Computed values

| Crystal | System | Theory | Remark | log10(k/s⁻¹) from the adsorbed state at 800 °C | log10(k/s⁻¹) from the adsorbed state at 1000 °C |
|---|---|---|---|---|---|
| H-covered Si(001)-2×1 with unrebonded SB steps | reaction SiCl2(g) + H* → SiHCl2* (insertion in a surface bond) at a surface Si atom at a step's edge, 4.73 nm² cell | transition-state theory on ωB97M-V//r2SCAN+rVV10 | not checked against measurements | 8.3 | 8.9 |